Simulation summary

We ran LAK on tetragonal Cd₄Ca₁₃O₁₇ in P4/mmm and found that its ΔEf is -2.73 eV/atom.
When PuCl5 in C2/c is calculated with r²SCAN+rVV10, the ΔEf is -1.72 eV/atom.
When orthorhombic TaSi₃ in C222 is calculated with DFT-r2SCAN, the ΔEf is -0.05 eV/atom.
We ran DFT-r2SCAN on orthorhombic Ni₃O₄ in Cmmm and found that its ΔEf is -1.12 eV/atom.
When orthorhombic In₂BiO₂F₅ in Pnma is calculated with r²SCAN+rVV10, the ΔEf is -2.39 eV/atom.
We ran DFT-r2SCAN on monoclinic LaSrLiTeO₆ in Pc and found that its ΔEf is -2.55 eV/atom.
We ran r²SCAN+rVV10 on monoclinic AgLiSiTe₃ in Cc and found that its ΔEf is -0.34 eV/atom.
We ran DFT-HSE06 on monoclinic TaNdO₄ in P2₁/c and found that its ΔEf is -3.32 eV/atom.
When triclinic PbPr₆O₂₀P₄ in P-1 is calculated with DFT-HSE06, the ΔEf is -3.01 eV/atom.
We ran DFT-r2SCAN on rhombohedral WTeO₆ in R-3 and found that its ΔEf is -1.60 eV/atom.
We ran DFT-r2SCAN on rhombohedral WTi₂B₇ in R-3m and found that its ΔEf is -0.76 eV/atom.
We ran r²SCAN+rVV10 on Nb7S12F in R3 and found that its ΔEf is -1.39 eV/atom.
When rhombohedral VCr₃O₆ in R-3 is calculated with r²SCAN+U, the ΔEf is -2.41 eV/atom.
When CoCuO₂ delafossite is calculated with r²SCAN+U, the ΔEf is -1.05 eV/atom.
When rhombohedral Zr₃C₂Sb₂ in R-3m is calculated with DFT-r2SCAN, the ΔEf is -0.81 eV/atom.
We ran DFT-r2SCAN on monoclinic SnHf₂O₅ in P2₁/c and found that its ΔEf is -3.18 eV/atom.